First-principles data

Crystal	Symmetry	System	Theory	Remark	Work function [eV]
orthorhombic NiGe	Pnma	(010) surface, 6.9 Å film	r2SCAN	-	4.67
VB2	-	(11-20) film, about 8 Å thick, with Ta for the outermost V	PBE	-	4.56
GeYSbTe₄	-	neutral Sb-site vacancy in a sheet, 28-atom cell	r2SCAN	doubtful	5.36
rock-salt scandium nitride(001) surface	Fm-3m	13.6 Å film	PBEsol	-	3.61
BiSbTe₃	-	As substitutional on Te (next to 2 Bi and 4 Sb) in a sheet, 8.33% As	PBE	-	5.15
PtCoO2	R-3m	(11-20) surface, 7.0 Å film	PBEsol	-	4.60
WMoSi₄	-	(100)-oriented slab, about 9 Å thick ({110} on the underlying tetragonal axes), with V for the outermost Mo	r2SCAN	doubtful	4.17
MoP2	Cmc21	(010) surface, 11.1 Å film	PBEsol	-	4.84
Ti	-	(11-20) film, about 7 Å thick, with Al for the outermost Ti	PBE	-	4.40
monoclinic WGeSn(100) surface	C2/m	17.3 Å film	PBE	-	4.42
orthorhombic CoNiGeSi(010) surface	Pmc2₁	5.8 Å film	r2SCAN	-	4.33
Mn2Sb	P4/nmm	(100) surface, 7.7 Å film	PBEsol	not the ground state	4.29
Sn (tin)	-	(111)-oriented slab, about 8 Å thick, with Ge for the outermost Sn	PBE	doubtful	4.15
tetragonal RhCoAl₂(110) surface	P4/mmm	8.3 Å film	WC	-	4.93
W2SeTe3	Pm	sheet, 3 layers	vdW-DF-cx	doubtful	4.51
rock-salt indium nitride(001) surface	-	11.6 Å film	PBEsol	-	4.31
Janus PtSSe	-	2D form, 3 layers	PBE+D3(BJ)	doubtful	5.61
RuNiGe2	P4/mmm	(110) surface, 6.4 Å film	PBE	-	4.42
rhombohedral PbSiGe₂(11-20) surface	R3m	8.3 Å film	PBEsol	-	4.60
LiFeO2	R-3m	(11-20) surface, 5.6 Å film	r2SCAN	doubtful	4.29
orthorhombic PdNiGeSi(010) surface	Pmc2₁	18.2 Å film	PBE	-	4.29
monoclinic Fe₃CoPdNi(010) surface	Cm	3.6 Å film	PBEsol	-	4.74
tetragonal V₂RuFe(110) surface	P4/mmm	8.3 Å film	PBE	-	4.34
rhombohedral Ti₂CN(11-20) surface	R-3m	8.9 Å film	PBEsol	-	3.35